Sb at the (10-11)[1-210] symmetric tilt grain boundary in hcp Ru (substituting on the most compressed Ru site, one solute atom per 0.66 nm²) was studied in r2SCAN meta-GGA (remark: this method missed its lab check), where its energy change on moving the solute from a substitutional site in bulk Ru to the segregation site equals -0.31 eV.